| Crystal | Symmetry | Functional | Result |
|---|---|---|---|
| hafnium uranium nitride HfUN<sub>2</sub> | P4/mmm, #123 | DFT (r2SCAN) | bulk modulus B<sub>0</sub> 261 GPa |
| lanthanum yttrium indium selenide LaY<sub>2</sub>In<sub>3</sub>Se<sub>6</sub> | C2/m, #12 | DFT (r2SCAN) | hole eff. mass (directional harmonic avg.) 0.255 m0; Voigt–Reuss–Hill shear modulus 21.64 GPa; Hill Young's modulus E<sub>H</sub> 54.78 GPa; energy of mixing ΔE<sub>mix</sub> (reference states: YInSe<sub>2</sub> and LaInSe<sub>2</sub>, both in space group R-3m) 4.087 meV/atom; polycrystalline Poisson's ratio ν (Hill average) 0.266; longitudinal wave speed c<sub>L</sub> in a polycrystal 3.582 km/s |